Simulation summary

## clean Mo(110) + 14.3 H/nm², recoil ejection of MoH from the surface, kick along the outward normal to the group MoH as a whole with ligands that it shared with its neighbours, which has 10 Mo-Mo, 2 Mo-H and 2 H-Mo bonds to the surface and whose Mo lies 1.08 Å below the highest atom, 0.84 nm² cell at 0 K, one trajectory after a recoil of 8.426 eV, the departing fragment being the kicked atoms with any ligands that hung on them, less any that have broken away
r2SCAN molecular dynamics results
spin moment integrated in the departing fragment's atomic spheres at 13.99 fs: 0.00 Bohr magnetons
spin moment integrated in the departing fragment's atomic spheres at 27.19 fs: 2.09 Bohr magnetons
spin moment integrated in the departing fragment's atomic spheres at 42 fs: 2.68 Bohr magnetons
spin moment integrated in the departing fragment's atomic spheres at 60.69 fs: 3.55 Bohr magnetons
spin moment integrated in the departing fragment's atomic spheres at 80.46 fs: 3.82 Bohr magnetons
spin moment integrated in the departing fragment's atomic spheres at 109.06 fs: 4.24 Bohr magnetons

## clean Al(111) + 10.9 F/nm², recoil ejection of AlF from the surface, kick along the outward normal to the group AlF as a whole, which has 4 Al-F bonds to the surface and whose Al lies 1.55 Å below the highest atom, 0.83 nm² cell at 0 K, one trajectory after a recoil of 8.323 eV, the departing fragment being the kicked atoms with any ligands that hung on them, less any that have broken away
r2SCAN molecular dynamics results
spin moment integrated in the departing fragment's atomic spheres at 9.01 fs: 0.00 Bohr magnetons
spin moment integrated in the departing fragment's atomic spheres at 21.26 fs: 0.00 Bohr magnetons
spin moment integrated in the departing fragment's atomic spheres at 36.84 fs: 0.31 Bohr magnetons
spin moment integrated in the departing fragment's atomic spheres at 59.1 fs: 0.29 Bohr magnetons
spin moment integrated in the departing fragment's atomic spheres at 86.66 fs: 0.30 Bohr magnetons
spin moment integrated in the departing fragment's atomic spheres at 119.35 fs: 0.29 Bohr magnetons

## restructured clean monoclinic HfO2(001) slab, recoil ejection of Hf from the surface, kick 50° from the outward normal at a random open azimuth to the Hf atom, which has 5 Hf-O bonds to the surface and lies 0.92 Å below the highest atom, 1.06 nm² cell at 0 K, one trajectory after a recoil of 41.04 eV, the departing fragment being the kicked atoms with any ligands that hung on them, less any that have broken away
r2SCAN molecular dynamics results
remark: may be off, as the trajectory didn't conserve energy well
spin moment integrated in the departing fragment's atomic spheres at 113.46 fs: 0.00 Bohr magnetons
spin moment integrated in the departing fragment's atomic spheres at 140.83 fs: 0.00 Bohr magnetons
spin moment integrated in the departing fragment's atomic spheres at 188.01 fs: 0.00 Bohr magnetons
spin moment integrated in the departing fragment's atomic spheres at 240.77 fs: 0.00 Bohr magnetons

## clean amorphous InGaZnO4 after replacing O with 2 F at 7.7 nm⁻², recoil ejection of In from the surface, kick along the outward normal to the In atom, which has 2 In-O and 4 In-F bonds to the surface and lies 1.78 Å below the highest atom, 1.16 nm² cell at 0 K, one trajectory after a recoil of 8.822 eV, the departing fragment being the kicked atoms with any ligands that hung on them, less any that have broken away
r2SCAN molecular dynamics results
remark: may be off, as the trajectory didn't conserve energy well; a learned potential made the glass
spin moment integrated in the departing fragment's atomic spheres at 226.31 fs: 0.00 Bohr magnetons
spin moment integrated in the departing fragment's atomic spheres at 271.31 fs: 0.00 Bohr magnetons

## HCl-modified H:Si(100)-(2×1) (3.4 added HCl/nm², originally one H per dimer atom), recoil ejection of Cl from the surface, kick along the outward normal to the Cl atom, which has 1 Cl-Si bond to the surface and is outermost, 1.18 nm² cell at 0 K, one trajectory after a recoil of 4.685 eV, the departing fragment being the kicked atoms with any ligands that hung on them, less any that have broken away
r2SCAN molecular dynamics results
spin moment integrated in the departing fragment's atomic spheres at 10.31 fs: 0.00 Bohr magnetons
spin moment integrated in the departing fragment's atomic spheres at 22.53 fs: 0.00 Bohr magnetons
spin moment integrated in the departing fragment's atomic spheres at 37.93 fs: 0.00 Bohr magnetons
spin moment integrated in the departing fragment's atomic spheres at 59.93 fs: 0.00 Bohr magnetons
spin moment integrated in the departing fragment's atomic spheres at 136.93 fs: 0.07 Bohr magnetons

## initially bare monoclinic ZrO2(-111), then modified (O replaced by 2 Cl: 3.0 per nm²), recoil ejection of Zr from the surface, kick along the outward normal to the Zr atom, which has 4 Zr-O and 2 Zr-Cl bonds to the surface and lies 2.35 Å below the highest atom, 1.33 nm² cell at 0 K, one trajectory after a recoil of 20.5 eV, the departing fragment being the kicked atoms with any ligands that hung on them, less any that have broken away
r2SCAN molecular dynamics results
remark: may be off, as the trajectory didn't conserve energy well
spin moment integrated in the departing fragment's atomic spheres at 8.25 fs: 0.00 Bohr magnetons
spin moment integrated in the departing fragment's atomic spheres at 17.34 fs: 0.00 Bohr magnetons
spin moment integrated in the departing fragment's atomic spheres at 25.81 fs: 0.00 Bohr magnetons
spin moment integrated in the departing fragment's atomic spheres at 37.09 fs: 0.00 Bohr magnetons
spin moment integrated in the departing fragment's atomic spheres at 51.83 fs: 0.00 Bohr magnetons
spin moment integrated in the departing fragment's atomic spheres at 69.99 fs: 0.00 Bohr magnetons